- NbLi7 [#225]: GGA-PBEsol (remark: doubtful: a missing or small moment may come from starting with too little spin, or none) density of states within about 0.2 eV of the Fermi energy 1.575 states/eV per atom
- AgAlZrTe4 [#82]: r²SCAN theoretical direct band gap 1.518 eV
- C8H20AsLiO4 [#15], at 3 GPa: rVV10 volume per atom 8 Å³ per atom
- Ca4AgPd3Zn2 [#5]: PET-OMat-S (machine-learned potential) formation energy per atom -0.6 eV atom⁻¹
- cobalt monogermanide [#191]: HSEsol density of states within about 0.2 eV of the Fermi energy 0.223 states/eV per atom
- Mg2Sn3ZnO6 [#6]: r²SCAN+rVV10 energy at which optical absorption first reaches 10 per micrometre 2.144 eV, R at 589 nm 25.44 %, optical constant n at 589 nm 2.981, extinction coefficient k at 589 nm 0.381, optical constant n at 193 nm 1.796, extinction coefficient k at 193 nm 1.347
- MnPt3Ni4 [#123], (001)-plane biaxial strain: +1%, cell clamped out of plane: HSE12s (remark: not the ground state) theoretical band gap 0.0 eV
- rubidium hydrogen selenide [#11]: BEEF-vdW minimum optical phonon frequency ω_min at the Γ point (imaginary modes negative) 31.50 1/cm
- YCuAlGa [#36]: GGA-PBEsol volume per atom 17 Å³ per atom
- V2Mn3Au [#194], same cell size and shape as Nb2Mn3Au: MACE-MPA-0 (machine-learned potential) bulk modulus K 64 GPa
- awaruite (Ni3Fe): GGA-PBEsol magnetization M 1.2 μ_B/atom [experiment: saturation moment per atom 1.2 μB (Cu3Au type, 0 K, ordered state)]
- LaCoAs [#109], same cell size and shape as LaPtAs: r²SCAN+rVV10 magnetization M 0.3 μ_B/atom
- Na2Li2MgZnTe4 [Cm], +2.4% uniaxial strain along [010]: GGA-PBEsol hole conductivity effective mass (directional harmonic mean) 0.494 m0, E_strain 1.923 meV per atom, longitudinal stress in uniaxial tension (+) or compression (−) 0.963 GPa
- HfNbVTe6 [#156]: r²SCAN+rVV10 volume per atom 28 Å³ per atom
- 1T-niobium disulfide, at 1.5 GPa: r²SCAN+D3(BJ) density of states within about 0.2 eV of the Fermi energy 0.586 states/eV per atom, mean Fermi speed 4.604 10⁵ m/s
- La2Mo4O15 [P21/c], +1% biaxial strain in the (001) plane, other dimensions held: SOGGA theoretical direct band gap 3.325 eV